r2SCAN run on EuNi5As3 (Cmcm, #63), (010) surface plane, outermost layer a half layer of Ni, subsurface 2 Ni and 3 As finished: magnetization integrated within the sphere around each topmost Eu atom = 6.76 μ_B
HSE06 run on α-Al2O3 (R-3c), C on Al's site next to Ca on Al's site finished: binding energy of the complex for p-type limit, EF = Ev (energy released on pairing) = 0.21 eV, binding energy of the complex for EF = Ev + Eg/2 (energy released on pairing) = 1.12 eV, binding energy of the complex for neutral defects (energy released on pairing) = 4.88 eV
r2SCAN run on wollastonite (CaSiO3) (P-1, #2), (10-1) surface plane, outermost layer O (out of Ca2O), subsurface 2 Ca (out of Ca2O) and O finished: filled surface-state level above Ev = 0.25 eV, energy separation of unfilled surface states below the conduction-band bottom = 0.88 eV, mean in-plane tensile surface stress = -1.0 N/m
r2SCAN run on GaN0.923P0.077 (F-43m), random alloy finished: E_mix = 68.6 meV atom⁻¹, regular-solution coefficient of the mixing energy = 1.933 eV per shared site, crystallographic density Dx = 5.92 g cm⁻³, V/V_Vegard − 1 = -0.1 %